formula  space group  method  result
CsRb2LiBr4  Cmcm, #63  r²SCAN+rVV10  electron effective mass for density of states calculations 0.39 m_e; electron effective density of states (Nc) at 300 K 6.2e+18 per cm³; energy separation between the two lowest conduction bands 0.59 eV; hole effective mass 6.0 m_e; valence band DOS mass 8.2 m_e; effective density of states for holes at T = 300 K 5.9e+20 per cm³
V2Ni6Pd  C2/m, #12  r²SCAN  mean net atomic charge of V from Bader analysis 1.17 e; mean net atomic charge of Ni from Bader analysis -0.28 e; mean net atomic charge of Pd from Bader analysis -0.67 e